Calculated properties

the aqueous cleavage of the Si-Cl bond of Si(SiH3)3-Cl (a cluster model of silicon after a halogen's etch) by HF2⁻ (3 further explicit waters, etchant at 1 mol/L, direct path with no adduct) was studied in ωB97M-V/SMD//B3LYP-D4 (remark: this method missed its lab check; rough, as its top isn't a saddle), where its Gibbs energy barrier at 25 °C (largest rise from the reactants or any minimum reached first, even off the path) equals 68.4 kJ/mol, its log10 of the Eyring rate per bond in s⁻¹ (25 °C, 1 mol/L of etchant) equals 0.8 and its log10 of the second-order Eyring rate constant per bond in L mol⁻¹ s⁻¹ (25 °C, dilute limit) equals 2.9.

Ga-Sb bond breaking by HF(aq) in GaSb modeled as a Ga(OH)₂(H₂O)-SbH₂ cluster (3 further explicit waters, etchant at 1 mol/L, a second alternative to the lowest path found, a path on which the metal first binds the new group) was studied in ωB97M-V/C-PCM//B3LYP-D4 (remark: this method missed its lab check; the metal has fewer neighbors than in many solids, so may react far more easily than its film; the metal may hold too few waters; ωB97M-V's barriers on metals are below measured ones), where its Gibbs energy barrier at 25 °C (largest rise from the reactants or any minimum reached first) equals 162.9 kJ/mol.

HF₂⁻-induced Si–Si cleavage of Si(SiH₃)₂(OH)-SiH₃ in water (cluster model for Si) (1 further explicit water, etchant at 1 mol/L, associative path) was studied in DLPNO-CCSD(T)/CBS//B3LYP-D4 plus ωB97M-V/SMD solvation (remark: this method missed its lab check; rough, as its top isn't a saddle; with so few waters the separated reactants lie too high, so the etchant seems too reactive), where its Gibbs energy barrier at 25 °C (largest rise from the reactants or any minimum reached first) equals 82.1 kJ/mol and its log10 of the Eyring rate per bond in s⁻¹ (25 °C, 1 mol/L of etchant) equals -1.6.

the aqueous scission of the zirconium–oxygen bond in Zr(OH)₂F-OZr(OH)₃ (a molecular model for ZrO₂) by HF in the presence of H₃O⁺ (3 more waters included explicitly, 1 mol dm⁻³ etchant with its components already associated, metal first takes up the new ligand) was studied in ωB97M-V/SMD//B3LYP-D4 (remark: this method missed its lab check; the metal has fewer neighbors than in many solids, so may react far more easily than its film; the metal may hold too few waters; ωB97M-V's barriers on metals are below measured ones; forms with a further bridge, which can be much lower, were left out), where its Gibbs energy barrier at 25 °C (largest rise from the reactants or any minimum reached first) equals 58.5 kJ/mol and its log10 of the Eyring rate per bond in s⁻¹ (25 °C, 1 mol/L of preassociated etchant) equals 2.6.

the aqueous cleavage of the Si-Ge bond of Si(GeH3)F2-GeH3 (a cluster model of SiGe) by HF2⁻ (3 further explicit waters, etchant at 1 mol/L, an alternative to the lowest path found, associative path) was studied in ωB97M-V/SMD//B3LYP-D4 (remark: this method missed its lab check; ωB97M-V's barriers for Ge and SiGe are far above those from measured etch rates), where its Gibbs energy barrier at 25 °C (largest rise from the reactants or any minimum reached first) equals 36.0 kJ/mol.

Within ωB97M-V/SMD//B3LYP-D4, the breaking of the Ge-Sn bond in a cluster model of GeSn, GeH₂(OH)-SnH₃, on reaction with HF₂⁻ in the aqueous phase (3 additional explicit water molecules, 1 M etchant, direct pathway without adduct formation) (remark: this method missed its lab check) is found to have a Gibbs energy barrier at 25 °C (largest rise from the reactants or any minimum reached first) of 105.5 kJ/mol, a log10 of the Eyring rate per bond in s⁻¹ (25 °C, 1 mol/L of etchant) of -5.7 and a log10 of the second-order Eyring rate constant per bond in L mol⁻¹ s⁻¹ (25 °C, dilute limit) of -5.7.

the aqueous oxidation of the Si-Si bond of Si(OH)-Si under the dimer of a nine-atom cage cut from Si(100) and capped with H (a cluster model of silicon) by H2O2 (3 extra explicit H2O, [etchant] = 1 M, multistep oxidation pathway) was studied in ωB97M-V/C-PCM//B3LYP-D4 (remark: this method missed its lab check), where its Gibbs energy barrier at 25 °C (largest rise from the reactants or any minimum reached first) equals 97.7 kJ/mol and its log10 of the Eyring rate per bond in s⁻¹ (25 °C, 1 mol/L of etchant) equals -4.3.

the aqueous cleavage of the Si-O bond of SiF3-OSi(OH)3 (a cluster model of SiO2) by NH2O⁻ (3 further explicit waters, etchant at 1 mol/L, an alternative to the lowest path found, associative path) was studied in ωB97M-V/C-PCM//B3LYP-D4 (remark: this method missed its lab check), where its Gibbs energy barrier at 25 °C (largest rise from the reactants or any minimum reached first) equals 55.1 kJ/mol.

aqueous-phase rupture of the Sn–O linkage by HF in a tin-oxo photoresist modeled as the cluster Sn(CH₃)(OH)₂-OSn(OH)₂CH₃ (explicit solvation by 3 further H2O, 1 mol dm⁻³ etchant, mechanism in which the metal first coordinates the new ligand) was studied in r2SCAN-D4/SMD//B3LYP-D4 (remark: this method missed its lab check; the metal has fewer neighbors than in many solids, so may react far more easily than its film; the metal may hold too few waters; ωB97M-V's barriers on metals are below measured ones; forms with a further bridge, which can be much lower, were left out), where its Gibbs energy barrier at 25 °C (largest rise from the reactants or any minimum reached first) equals 46.5 kJ/mol and its log10 of the Eyring rate per bond in s⁻¹ (25 °C, 1 mol/L of etchant) equals 4.7.

Within r2SCAN-D4/SMD//B3LYP-D4, HF₂⁻ attack on GeH(SiH₃)(OH)–H (molecular model of SiGe) in water with rupture of the Ge–H bond (3 extra explicit H2O, [etchant] = 1 M, associative pathway) (remark: this method missed its lab check; ωB97M-V's barriers for Ge and SiGe are far above those from measured etch rates) is found to have a Gibbs energy barrier at 25 °C (largest rise from the reactants or any minimum reached first) of 97.5 kJ/mol and a log10 of the Eyring rate per bond in s⁻¹ (25 °C, 1 mol/L of etchant) of -4.3.

Within PBE0-D3(BJ)/SMD//B3LYP-D4, aqueous Si–O hydrolysis (cluster: Si(OH)F₂-OSiH₃, model for: SiO₂, reagent: H2O, assisting species: NH₃) (3 extra explicit H2O, [etchant] = 1 M, associative pathway) (remark: this method missed its lab check) is found to have a Gibbs energy barrier at 25 °C (largest rise from the reactants or any minimum reached first) of 55.6 kJ/mol and a log10 of the Eyring rate per bond in s⁻¹ (25 °C, 1 mol/L of etchant) of 3.1.

the hydrolytic cleavage in water of the germanium–hydrogen bond of germanium modeled as a Ge(GeH₃)₂F–H cluster (pure water, 3 explicit water molecules added, via the associative pathway) was studied in ωB97M-V/SMD//B3LYP-D4 (remark: this method missed its lab check; ωB97M-V's barriers for Ge and SiGe are far above those from measured etch rates), where its Gibbs energy barrier at 25 °C (largest rise from the reactants or any minimum reached first) equals 140.7 kJ/mol and its log10 of the Eyring rate per bond in s⁻¹ (25 °C, in pure water) equals -11.8.

Within LC-ωPBE-D3(BJ)/SMD//B3LYP-D4, the aqueous oxidation of the Si-As bond of SiH2(OH)-AsH2 (a cluster model of arsenic-doped silicon) by peracetic acid (3 extra explicit H2O, [etchant] = 1 M, multistep oxidation pathway) (remark: this method missed its lab check; B3LYP-D4 and ωB97M-V disagree, so the saddle may be misplaced) is found to have a Gibbs energy barrier at 25 °C (largest rise from the reactants or any minimum reached first) of 110.7 kJ/mol and a log10 of the Eyring rate per bond in s⁻¹ (25 °C, 1 mol/L of etchant) of -6.6.

Within PBE0-D3(BJ)/SMD//B3LYP-D4, the aqueous cleavage of the Ti-N bond of Ti(OH)3-NHTi(OH)3 (a cluster model of the oxidised surface of a nitride of Ti) by Cl⁻ (3 further explicit waters, etchant at 1 mol/L, a path on which the metal first binds the new group) (remark: this method missed its lab check; a lower path may exist; the metal has fewer neighbors than in many solids, so may react far more easily than its film; the metal may hold too few waters; ωB97M-V's barriers on metals are below measured ones; forms with a further bridge, which can be much lower, were left out) is found to have a Gibbs energy barrier at 25 °C (largest rise from the reactants or any minimum reached first) of 104.5 kJ/mol and a log10 of the Eyring rate per bond in s⁻¹ (25 °C, 1 mol/L of etchant) of -5.5.

aqueous-phase scission of the tin–oxygen bond in Sn(OH)₃-OSn(OH)₃ (a molecular model for SnO₂) by the F⁻ ion (explicit solvation by 6 further H2O, 1 mol dm⁻³ etchant, mechanism in which the metal first coordinates the new ligand) was studied in PBE0-D3(BJ)/SMD//B3LYP-D4 (remark: this method missed its lab check; rough, as its top isn't a saddle; a lower path may exist; the metal has fewer neighbors than in many solids, so may react far more easily than its film; the metal may hold too few waters; ωB97M-V's barriers on metals are below measured ones; forms with a further bridge, which can be much lower, were left out), where its Gibbs energy barrier at 25 °C (largest rise from the reactants or any minimum reached first) equals 68.7 kJ/mol and its log10 of the Eyring rate per bond in s⁻¹ (25 °C, 1 mol/L of etchant) equals 0.8.

Si-N bond scission by aqueous H₃PO₄ in Si(NH₂)₃-NH₂ (a model cluster for Si3N4) (3 extra explicit H2O, [etchant] = 1 M, associative pathway) was studied in DLPNO-CCSD(T)/CBS//B3LYP-D4 plus ωB97M-V/SMD solvation (remark: this method missed its lab check; ωB97M-V's Si-N barriers are far below those from measured etch rates), where its Gibbs energy barrier at 25 °C (largest rise from the reactants or any minimum reached first) equals 45.8 kJ/mol and its log10 of the Eyring rate per bond in s⁻¹ (25 °C, 1 mol/L of etchant) equals 4.8.

Within ωB97M-V/C-PCM//B3LYP-D4, the aqueous cleavage of the Si-N bond of SiF3-NHSiH3 (a cluster model of silicon nitride) by H3PO4 with H3O⁺ (3 further explicit waters, etchant at 1 mol/L, its parts already together, an alternative to the lowest path found, associative path) (remark: this method missed its lab check; ωB97M-V's Si-N barriers are far below those from measured etch rates) is found to have a Gibbs energy barrier at 25 °C (largest rise from the reactants or any minimum reached first) of 69.5 kJ/mol.

the aqueous cleavage of the In-O bond of In(OH)2(H2O)-OZn(OH)(H2O)2 (a cluster model of an oxide of In, Ga, Zn or Sn, such as IGZO or ITO) by F⁻ (3 further explicit waters, etchant at 1 mol/L, an alternative to the lowest path found, a path on which the metal first binds the new group) was studied in LC-ωPBE-D3(BJ)/SMD//B3LYP-D4 (remark: this method missed its lab check; rough, as a constrained structure stands in for a saddle; the metal has fewer neighbors than in many solids, so may react far more easily than its film; the metal may hold too few waters; ωB97M-V's barriers on metals are below measured ones; forms with a further bridge, which can be much lower, were left out), where its Gibbs energy barrier at 25 °C (largest rise from the reactants or any minimum reached first) equals 46.1 kJ/mol.

Si-N bond scission by aqueous HCl in Si(OH)₃-N(SiH₃)₂ (a model cluster for Si3N4) (with 3 extra waters treated explicitly, 1 mol L⁻¹ preassembled etchant, direct pathway involving no adduct) was studied in LC-ωPBE-D3(BJ)/SMD//B3LYP-D4 (remark: this method missed its lab check; ωB97M-V's Si-N barriers are far below those from measured etch rates), where its Gibbs energy barrier at 25 °C (largest rise from the reactants or any minimum reached first) equals 59.7 kJ/mol and its log10 of the Eyring rate per bond in s⁻¹ (25 °C, 1 mol/L of preassociated etchant) equals 2.3.

the aqueous cleavage of the Si-B bond of Si(OH)3-BH3⁻ (a cluster model of boron-doped silicon) by OH⁻ (3 further explicit waters, etchant at 1 mol/L, an alternative to the lowest path found, dissociative path) was studied in DLPNO-CCSD(T)/CBS//B3LYP-D4 plus ωB97M-V/SMD solvation (remark: this method missed its lab check; continuum solvation is poor at so high a charge), where its Gibbs energy barrier at 25 °C (largest rise from the reactants or any minimum reached first) equals 164.9 kJ/mol.

Within DLPNO-CCSD(T)/CBS//B3LYP-D4 plus ωB97M-V/SMD solvation, the aqueous Si(NH₂)(OH)₂-OSiH₃ + HF reaction (Si–O cleavage, silicon oxynitride cluster model) (3 extra explicit H2O, [etchant] = 1 M, associative alternative to the lowest pathway found) (remark: this method missed its lab check) is found to have a Gibbs energy barrier at 25 °C (largest rise from the reactants or any minimum reached first) of 96.1 kJ/mol.

Within ωB97M-V/SMD//B3LYP-D4, the Ge-Si bond-breaking step in wet etching of SiGe (modeled by the Ge(SiH₃)(OH)₂-SiH₃ cluster) by liquid water (microsolvated by 3 additional waters, in pure water, direct adduct-free channel, not the lowest channel located) (remark: this method missed its lab check; ωB97M-V's barriers for Ge and SiGe are far above those from measured etch rates) is found to have a Gibbs energy barrier at 25 °C (largest rise from the reactants or any minimum reached first) of 160.1 kJ/mol.

the ZrF₃-NHZr(OH)₃ + H₂O₂ reaction (aq, Zr–N cleavage, O–O retained, cluster model of oxidized Zr nitride surface) (3 addl. explicit H2O, 1 M etchant, alt. path (not lowest found), ligand association at the metal first) was studied in LC-ωPBE-D3(BJ)/SMD//B3LYP-D4 (remark: this method missed its lab check; the metal has fewer neighbors than in many solids, so may react far more easily than its film; the metal may hold too few waters; ωB97M-V's barriers on metals are below measured ones; forms with a further bridge, which can be much lower, were left out), where its Gibbs energy barrier at 25 °C (largest rise from the reactants or any minimum reached first) equals 60.0 kJ/mol.

Within ωB97M-V/SMD//B3LYP-D4, aqueous-phase Si–O bond scission via O-attack of NH₂OH on the SiO₂ model cluster Si(OH)₂F-OSi(OH)₃ (3 extra explicit H2O, [etchant] = 1 M, associative alternative to the lowest pathway found) (remark: this method missed its lab check) is found to have a Gibbs energy barrier at 25 °C (largest rise from the reactants or any minimum reached first) of 73.6 kJ/mol.